Relaxed structures from a DFT study of a vacancy of P in GaP (F-43m)

They can include metastable forms and reference structures, such as a clean host or a free molecule. Learned potentials proposed many of the starting structures, and made any amorphous part.

A periodic cell (Ga108P107, net moment 1 μB), relaxed in HSE06:
215
Lattice="0 0 16.3558 0 16.3559 0 -16.3559 0 0" pbc="T T T"
Ga -13.639 2.707 0
Ga -2.717 2.695 0
Ga -5.439 5.444 0.001
Ga -0.006 5.446 0.006
Ga -10.916 5.454 0
Ga -13.643 8.187 0.001
Ga -8.168 8.175 0
Ga -2.72 8.184 0.005
Ga -10.895 10.894 -0.002
Ga -5.444 10.922 -0.001
Ga -0.011 10.937 0.002
Ga -8.183 13.631 0.001
Ga -10.899 16.354 0.002
Ga -2.743 13.845 0.195
Ga -16.347 16.155 0.201
P -4.104 1.346 1.34
P -14.977 12.282 1.344
P -14.99 1.334 1.39
P -9.541 1.367 1.363
P -12.276 4.08 1.366
P -6.81 4.086 1.36
P -1.364 4.074 1.363
P -14.999 6.815 1.363
P -9.541 6.814 1.363
P -4.083 6.815 1.362
P -12.27 9.543 1.361
P -6.807 9.549 1.365
P -1.362 9.556 1.363
P -9.541 12.262 1.363
P -4.092 12.296 1.383
P -12.258 14.992 1.364
P -6.823 14.993 1.362
Ga -16.325 13.834 2.522
Ga -2.74 16.158 2.508
Ga -13.593 0.014 2.748
Ga -8.183 -0.001 2.725
Ga -10.895 2.735 2.728
Ga -5.45 2.715 2.726
Ga -0.015 2.695 2.727
Ga -13.644 5.443 2.726
Ga -2.721 5.447 2.721
Ga -8.168 5.457 2.725
Ga -10.913 8.173 2.725
Ga -5.437 8.188 2.725
Ga -0.004 8.184 2.721
Ga -13.63 10.913 2.727
Ga -8.186 10.895 2.728
Ga -2.709 10.94 2.725
Ga -10.899 13.63 2.726
Ga -5.486 13.614 2.742
P -1.401 1.242 3.967
P -1.32 12.387 3.968
P -12.243 1.377 4.103
P -6.818 1.362 4.087
P -15.008 4.072 4.085
P -9.533 4.098 4.091
P -4.084 4.078 4.079
P -12.28 6.811 4.088
P -6.801 6.82 4.087
P -1.363 6.815 4.085
P -9.547 9.532 4.091
P -14.997 9.551 4.08
P -4.072 9.56 4.083
P -12.262 12.267 4.089
P -6.837 12.254 4.102
P -14.976 15.012 4.074
P -9.541 14.993 4.093
P -4.091 14.973 4.059
Ga -5.443 0.001 5.433
Ga -2.722 2.66 5.385
Ga -5.44 5.449 5.449
Ga -0.006 5.443 5.447
Ga -2.719 8.189 5.446
Ga -0.004 10.97 5.386
Ga -13.63 13.629 5.442
Ga -2.71 13.631 5.416
Ga -0.011 16.354 5.419
Ga -10.895 0.001 5.462
Ga -13.633 2.726 5.453
Ga -8.175 2.729 5.455
Ga -10.908 5.454 5.452
Ga -13.641 8.181 5.45
Ga -8.173 8.176 5.452
Ga -10.905 10.9 5.455
Ga -5.447 10.904 5.451
Ga -8.186 13.628 5.461
P -15.007 1.358 6.798
P -9.534 1.365 6.824
P -4.083 1.353 6.803
P -12.271 4.09 6.817
P -6.807 4.09 6.815
P -1.373 4.053 6.778
P -15.002 6.812 6.812
P -9.54 6.815 6.815
P -4.079 6.818 6.81
P -12.274 9.54 6.816
P -6.81 9.54 6.816
P -1.352 9.577 6.779
P -14.997 12.276 6.804
P -9.547 12.265 6.824
P -4.072 12.273 6.795
P -12.27 14.995 6.812
P -6.807 14.991 6.807
P -1.362 14.993 6.799
Ga -13.643 -0.001 8.169
Ga -8.167 0 8.181
Ga -10.909 2.726 8.181
Ga -5.441 2.724 8.173
Ga -0.006 2.721 8.168
Ga -2.72 5.438 8.163
Ga -13.637 5.453 8.18
Ga -8.176 5.452 8.177
Ga -10.906 8.178 8.178
Ga -5.445 8.177 8.179
Ga -0.006 8.192 8.163
Ga -13.641 10.905 8.174
Ga -8.173 10.904 8.18
Ga -2.719 10.91 8.167
Ga -10.913 13.63 8.183
Ga -5.437 13.631 8.167
Ga -0.005 13.635 8.171
Ga -2.72 16.35 8.171
P -12.281 1.362 9.538
P -6.802 1.362 9.544
P -1.363 1.359 9.54
P -15.003 4.085 9.539
P -9.541 4.089 9.541
P -4.08 4.086 9.542
P -12.27 6.815 9.541
P -6.812 6.815 9.54
P -1.362 6.815 9.541
P -15.002 9.544 9.543
P -9.541 9.541 9.54
P -4.079 9.545 9.538
P -12.28 12.268 9.545
P -6.801 12.269 9.536
P -1.363 12.271 9.54
P -14.999 14.993 9.541
P -9.541 14.993 9.541
P -4.083 14.993 9.54
Ga -10.916 -0.001 10.901
Ga -5.439 -0.001 10.912
Ga -13.642 2.723 10.909
Ga -8.175 2.726 10.901
Ga -2.72 2.721 10.912
Ga -0.007 5.438 10.918
Ga -10.906 5.451 10.904
Ga -5.446 5.454 10.902
Ga -13.637 8.176 10.903
Ga -8.176 8.178 10.904
Ga -2.72 8.193 10.917
Ga -10.908 10.904 10.901
Ga -5.44 10.906 10.907
Ga -0.006 10.909 10.912
Ga -13.644 13.63 10.913
Ga -8.168 13.631 10.899
Ga -2.721 13.635 10.909
Ga -0.006 16.35 10.909
P -15 1.352 12.28
P -9.549 1.365 12.258
P -4.076 1.36 12.282
P -12.275 4.089 12.266
P -6.812 4.091 12.264
P -1.353 4.053 12.302
P -15.003 6.816 12.271
P -9.541 6.815 12.266
P -4.08 6.814 12.27
P -12.271 9.539 12.265
P -6.807 9.54 12.265
P -1.373 9.577 12.303
P -15.008 12.271 12.283
P -9.533 12.265 12.257
P -4.084 12.277 12.278
P -12.276 14.99 12.275
P -6.811 14.996 12.27
P -1.364 14.993 12.281
Ga -13.639 0 13.648
Ga -8.188 0.002 13.619
Ga -10.908 2.728 13.627
Ga -5.45 2.727 13.628
Ga -13.642 5.447 13.633
Ga -2.72 5.444 13.634
Ga -8.175 5.455 13.63
Ga -10.909 8.175 13.63
Ga -5.441 8.183 13.632
Ga -0.006 8.187 13.635
Ga -13.633 10.903 13.629
Ga -8.175 10.901 13.627
Ga -10.895 13.627 13.62
Ga -5.45 13.63 13.64
Ga -2.716 0 13.66
Ga -0.006 2.661 13.694
Ga -2.722 10.97 13.696
Ga -0.015 13.628 13.661
P -12.265 1.36 14.996
P -6.84 1.378 14.977
P -15 4.076 15.004
P -9.549 4.097 14.99
P -4.076 4.074 14.996
P -12.281 6.818 14.994
P -6.802 6.812 14.993
P -1.363 6.815 14.996
P -9.534 9.532 14.99
P -15.008 9.558 14.997
P -4.083 9.553 15.003
P -12.243 12.252 14.978
P -6.819 12.269 14.994
P -14.99 14.966 15.022
P -9.541 14.993 14.988
P -4.105 15.016 15.009
P -1.329 1.244 15.111
P -1.401 12.388 15.114
Ga -5.49 0.019 16.337
Ga -13.593 13.608 16.342
Ga -8.188 2.736 16.354

A periodic cell (Ga108P107, charge -2, net moment 1 μB), relaxed in HSE06:
215
Lattice="0 0 16.3558 0 16.3559 0 -16.3559 0 0" pbc="T T T"
Ga -13.63 2.712 0.006
Ga -0.005 5.437 0.005
Ga -10.912 5.465 0
Ga -13.649 8.196 0.002
Ga -8.165 8.176 0.002
Ga -2.711 8.196 0.013
Ga -10.898 10.895 -0.001
Ga -5.442 10.925 0.017
Ga -0.006 10.986 0.022
Ga -8.177 13.634 0.004
Ga -10.904 16.354 0.001
Ga -0.063 16.039 0.348
Ga -2.765 14.027 0.427
P -4.11 1.346 1.335
P -14.962 1.339 1.351
P -9.539 1.368 1.362
P -12.263 4.095 1.361
P -6.811 4.089 1.357
P -1.36 4.06 1.357
P -15.001 6.815 1.363
P -9.535 6.816 1.363
P -4.077 6.815 1.363
P -12.264 9.537 1.365
P -6.811 9.542 1.369
P -1.36 9.571 1.369
P -14.968 12.297 1.375
P -9.54 12.262 1.364
P -4.11 12.283 1.395
P -12.259 14.993 1.362
P -6.815 14.992 1.363
Ga -2.767 15.958 2.301
Ga -0.081 13.961 2.361
Ga -13.613 0.016 2.746
Ga -0.007 2.645 2.704
Ga -10.897 2.735 2.727
Ga -5.443 2.706 2.707
Ga -13.649 5.435 2.723
Ga -2.711 5.434 2.713
Ga -8.166 5.454 2.722
Ga -10.915 8.166 2.724
Ga -5.433 8.185 2.728
Ga -0.005 8.194 2.721
Ga -13.635 10.922 2.716
Ga -8.193 10.888 2.731
Ga -2.705 10.959 2.749
Ga -10.906 13.632 2.724
Ga -8.177 16.351 2.721
Ga -5.492 13.594 2.764
P -1.423 1.154 3.875
P -1.291 12.379 3.973
P -14.982 14.973 4.04
P -12.241 1.374 4.101
P -6.814 1.36 4.085
P -15.018 4.057 4.074
P -9.531 4.096 4.09
P -4.077 4.064 4.071
P -12.284 6.806 4.088
P -6.797 6.812 4.089
P -1.362 6.812 4.083
P -9.551 9.523 4.096
P -14.997 9.556 4.084
P -4.073 9.553 4.089
P -6.855 12.241 4.117
P -12.259 12.264 4.092
P -9.54 14.992 4.094
P -4.098 14.969 4.057
Ga -2.698 2.599 5.324
Ga -13.639 2.719 5.445
Ga -8.171 2.722 5.449
Ga -5.43 5.436 5.444
Ga -0.006 5.432 5.44
Ga -10.91 5.45 5.449
Ga -13.649 8.182 5.446
Ga -2.718 8.184 5.45
Ga -0.033 10.968 5.387
Ga -13.643 13.642 5.425
Ga -2.704 13.61 5.39
Ga -5.436 16.337 5.424
Ga -0.008 16.33 5.362
Ga -10.898 0 5.462
Ga -8.17 8.17 5.452
Ga -10.909 10.901 5.456
Ga -5.445 10.9 5.456
Ga -8.193 13.625 5.469
P -15.019 1.345 6.779
P -4.075 1.344 6.788
P -9.531 1.364 6.823
P -1.38 4.027 6.753
P -12.274 4.087 6.813
P -6.804 4.086 6.812
P -15.006 6.808 6.812
P -9.541 6.812 6.815
P -4.078 6.81 6.812
P -12.278 9.538 6.819
P -6.81 9.534 6.822
P -1.351 9.561 6.795
P -14.998 12.272 6.798
P -9.552 12.261 6.834
P -4.072 12.27 6.799
P -12.269 14.989 6.814
P -6.808 14.988 6.811
P -1.361 14.987 6.781
Ga -10.91 2.723 8.176
Ga -5.428 2.717 8.16
Ga -0.006 2.712 8.155
Ga -8.173 5.449 8.174
Ga -2.713 5.424 8.152
Ga -13.638 5.45 8.176
Ga -10.907 8.179 8.177
Ga -5.439 8.174 8.182
Ga -0.01 8.186 8.171
Ga -13.649 10.911 8.173
Ga -8.17 10.904 8.186
Ga -2.717 10.908 8.17
Ga -10.918 13.633 8.188
Ga -5.432 13.628 8.169
Ga -0.006 13.635 8.16
Ga -2.711 16.342 8.158
Ga -13.65 16.352 8.158
Ga -8.164 16.353 8.179
P -12.285 1.361 9.53
P -6.794 1.362 9.538
P -1.361 1.356 9.538
P -15.006 4.084 9.532
P -9.541 4.089 9.538
P -4.077 4.082 9.537
P -12.272 6.815 9.54
P -6.811 6.814 9.541
P -1.367 6.815 9.541
P -15.006 9.547 9.548
P -9.541 9.541 9.544
P -4.078 9.546 9.545
P -6.796 12.268 9.543
P -1.362 12.274 9.543
P -15.002 14.993 9.54
P -9.536 14.992 9.54
P -4.076 14.993 9.541
P -12.286 12.269 9.551
Ga -10.915 -0.001 10.892
Ga -5.431 0.001 10.914
Ga -13.648 2.72 10.907
Ga -8.167 2.726 10.895
Ga -2.716 2.72 10.913
Ga -0.009 5.443 10.911
Ga -10.906 5.452 10.903
Ga -5.438 5.455 10.9
Ga -13.638 8.18 10.904
Ga -8.173 8.181 10.907
Ga -2.713 8.205 10.93
Ga -10.91 10.907 10.904
Ga -5.429 10.913 10.92
Ga -0.006 10.918 10.926
Ga -13.651 13.634 10.923
Ga -8.164 13.634 10.901
Ga -2.711 13.643 10.923
Ga -0.005 16.35 10.92
P -9.549 1.369 12.247
P -14.997 1.359 12.281
P -4.069 1.358 12.285
P -12.277 4.093 12.262
P -6.808 4.095 12.26
P -1.35 4.068 12.288
P -15.005 6.822 12.269
P -9.541 6.818 12.266
P -4.077 6.819 12.271
P -12.274 9.543 12.268
P -6.804 9.544 12.269
P -1.38 9.603 12.328
P -15.019 12.285 12.303
P -9.531 12.266 12.258
P -4.076 12.285 12.293
P -12.267 14.996 12.266
P -6.808 14.997 12.27
P -1.36 14.999 12.299
Ga -8.191 0.004 13.613
Ga -10.906 2.731 13.623
Ga -5.444 2.729 13.626
Ga -13.647 5.449 13.634
Ga -2.717 5.445 13.633
Ga -8.168 5.46 13.629
Ga -10.909 8.18 13.632
Ga -5.428 8.195 13.637
Ga -0.005 8.198 13.641
Ga -13.638 10.911 13.636
Ga -8.171 10.908 13.632
Ga -10.897 13.629 13.619
Ga -2.704 0.016 13.694
Ga -0.029 2.663 13.694
Ga -5.437 13.65 13.656
Ga -0.009 13.655 13.718
Ga -13.638 16.348 13.652
Ga -2.698 11.031 13.757
P -12.256 1.368 14.988
P -6.852 1.387 14.967
P -14.996 4.076 14.996
P -9.548 4.107 14.985
P -4.071 4.075 14.994
P -12.283 6.825 14.993
P -6.795 6.818 14.993
P -1.361 6.818 14.998
P -9.531 9.534 14.991
P -15.017 9.572 15.007
P -4.076 9.566 15.011
P -12.241 12.256 14.98
P -6.813 12.271 14.996
P -14.976 15.012 15.035
P -9.539 14.994 14.987
P -4.098 15.013 15.025
P -1.287 1.25 15.109
P -1.423 12.476 15.205
Ga -5.489 0.033 16.32
Ga -2.705 2.669 16.336
Ga -13.612 13.611 16.337
Ga -8.19 2.741 16.351
Ga -5.432 5.443 16.354

A periodic cell (Ga108P107, charge -2, net moment 1 μB), relaxed in HSE06:
215
Lattice="0 0 16.3558 0 16.3559 0 -16.3559 0 0" pbc="T T T"
Ga -5.402 0.017 0.016
Ga -13.745 2.609 0.027
Ga -2.731 2.647 0.02
Ga -8.171 2.725 0.007
Ga -10.93 5.431 0.011
Ga -5.441 5.438 0.008
Ga -0.013 5.432 0.013
Ga -13.64 8.191 0.007
Ga -8.152 8.198 0.011
Ga -2.713 8.199 0.014
Ga -10.91 10.904 0.006
Ga -16.348 10.981 0.02
Ga -5.338 11.022 0.028
Ga -13.679 13.61 0.015
Ga -8.163 13.641 0.011
Ga -10.92 16.345 0.012
P -15.179 1.163 1.3
P -12.322 4.035 1.346
P -6.761 9.596 1.346
P -3.904 12.469 1.3
P -3.966 1.225 1.434
P -9.543 1.359 1.363
P -6.787 4.061 1.375
P -1.367 4.053 1.363
P -15.002 6.813 1.363
P -9.541 6.815 1.36
P -4.08 6.817 1.363
P -12.295 9.568 1.374
P -1.359 9.578 1.364
P -9.54 12.271 1.363
P -15.116 12.404 1.431
P -12.294 14.989 1.364
P -6.79 14.997 1.364
Ga -0.022 2.632 2.712
Ga -10.919 2.72 2.72
Ga -5.379 2.65 2.695
Ga -13.647 5.429 2.718
Ga -8.164 5.444 2.715
Ga -2.718 5.434 2.717
Ga -10.919 8.186 2.714
Ga -5.436 8.201 2.718
Ga -0.008 8.198 2.717
Ga -8.164 10.91 2.719
Ga -13.704 10.98 2.693
Ga -2.704 10.999 2.713
Ga -10.919 13.636 2.719
Ga -5.387 13.64 2.719
Ga -0.3 14.05 2.657
Ga -2.438 15.945 2.668
Ga -13.696 16.346 2.72
Ga -8.165 16.35 2.719
P -1.386 1.295 4.08
P -12.289 1.356 4.067
P -6.803 1.358 4.084
P -15.013 4.051 4.061
P -9.544 4.09 4.076
P -4.082 4.07 4.081
P -12.277 6.808 4.074
P -6.806 6.823 4.075
P -1.363 6.815 4.076
P -9.539 9.54 4.076
P -15.001 9.561 4.08
P -4.07 9.579 4.061
P -12.282 12.272 4.083
P -6.794 12.274 4.067
P -1.339 12.337 4.078
P -14.998 14.998 4.129
P -9.542 14.993 4.08
P -4.089 14.986 4.133
Ga -10.918 -0.001 5.434
Ga -13.636 2.722 5.443
Ga -8.173 2.724 5.433
Ga -2.714 2.689 5.428
Ga -5.443 5.446 5.431
Ga -0.005 5.432 5.428
Ga -10.907 5.454 5.441
Ga -13.64 8.185 5.43
Ga -8.176 8.177 5.442
Ga -2.722 8.198 5.428
Ga -10.911 10.908 5.432
Ga -5.447 10.908 5.443
Ga -0.016 10.942 5.427
Ga -8.166 13.63 5.434
Ga -16.338 0.023 5.47
Ga -13.638 13.639 5.454
Ga -2.742 13.605 5.47
Ga -5.447 16.349 5.458
P -14.983 1.38 6.841
P -9.547 1.365 6.799
P -4.093 1.366 6.822
P -12.269 4.09 6.807
P -6.816 4.094 6.804
P -1.367 4.082 6.805
P -14.997 6.805 6.793
P -9.542 6.815 6.809
P -4.086 6.824 6.794
P -12.267 9.537 6.803
P -6.814 9.54 6.807
P -1.359 9.548 6.805
P -14.991 12.265 6.82
P -9.536 12.265 6.799
P -4.1 12.251 6.841
P -12.259 14.994 6.82
P -6.825 14.991 6.822
P -1.364 14.993 6.819
Ga -13.622 0.002 8.183
Ga -8.19 0 8.172
Ga -10.905 2.726 8.171
Ga -5.454 2.732 8.174
Ga 0 2.738 8.185
Ga -13.634 5.454 8.17
Ga -8.177 5.452 8.174
Ga -2.724 5.46 8.161
Ga -10.906 8.179 8.173
Ga -5.449 8.177 8.17
Ga -0.004 8.17 8.16
Ga -13.63 10.9 8.171
Ga -8.177 10.905 8.171
Ga -2.726 10.891 8.184
Ga -10.893 13.631 8.169
Ga -5.46 13.628 8.184
Ga -0.003 13.632 8.175
Ga -2.724 16.354 8.176
P -12.26 1.367 9.549
P -6.829 1.37 9.532
P -1.364 1.369 9.541
P -14.993 4.101 9.55
P -9.543 4.09 9.54
P -4.093 4.108 9.531
P -12.268 6.813 9.539
P -6.815 6.817 9.54
P -1.363 6.815 9.542
P -14.99 9.522 9.529
P -9.539 9.541 9.54
P -4.09 9.529 9.55
P -12.253 12.26 9.53
P -6.822 12.263 9.549
P -1.363 12.261 9.54
P -14.989 14.992 9.54
P -9.542 14.992 9.545
P -4.094 14.994 9.541
Ga -10.9 -0.001 10.912
Ga -5.464 0.005 10.892
Ga -13.634 2.726 10.909
Ga -8.183 2.727 10.912
Ga -2.729 2.743 10.891
Ga -10.907 5.45 10.908
Ga -5.451 5.46 10.912
Ga -0.005 5.455 10.919
Ga -13.632 8.171 10.911
Ga -8.175 8.181 10.908
Ga -2.723 8.176 10.919
Ga -16.353 10.887 10.889
Ga -10.899 10.903 10.911
Ga -5.448 10.904 10.909
Ga -13.618 13.625 10.89
Ga -8.182 13.633 10.912
Ga -2.722 13.634 10.904
Ga -0.004 16.352 10.904
P -4.108 1.388 12.232
P -14.973 12.24 12.229
P -14.996 1.361 12.266
P -9.544 1.365 12.283
P -12.27 4.089 12.276
P -6.818 4.095 12.273
P -1.364 4.082 12.277
P -14.996 6.816 12.286
P -9.541 6.815 12.27
P -4.086 6.814 12.287
P -12.263 9.535 12.271
P -6.812 9.541 12.276
P -1.362 9.55 12.277
P -9.539 12.266 12.281
P -4.087 12.27 12.266
P -12.263 14.987 12.265
P -6.819 14.999 12.265
P -1.363 14.993 12.265
Ga -8.171 0.002 13.646
Ga -2.753 0.036 13.597
Ga -10.918 2.721 13.65
Ga -5.453 2.728 13.637
Ga -8.179 5.456 13.641
Ga -10.903 8.174 13.641
Ga -13.629 10.901 13.636
Ga -8.164 10.909 13.65
Ga -16.327 13.593 13.595
Ga -10.911 13.628 13.645
Ga -5.441 13.644 13.63
Ga -13.642 16.342 13.63
Ga -0.021 2.691 13.652
Ga -13.641 5.438 13.651
Ga -2.725 5.438 13.651
Ga -5.441 8.194 13.652
Ga -0.001 8.192 13.65
Ga -2.707 10.942 13.654
P -12.288 1.349 15.002
P -1.363 1.306 15
P -6.805 1.364 15.008
P -15.01 4.063 15.004
P -9.545 4.089 15.003
P -4.078 4.063 15.014
P -12.276 6.815 15.003
P -6.805 6.815 15.004
P -1.363 6.815 15.005
P -9.536 9.541 15.002
P -15.003 9.566 15.013
P -4.072 9.568 15.005
P -12.277 12.265 15.007
P -6.795 12.281 15.001
P -1.359 12.326 15.002
P -14.991 14.958 14.955
P -9.541 14.993 15.002
P -4.091 15.026 14.956
Ga -2.378 14.091 16.344
Ga -0.347 15.9 16.344
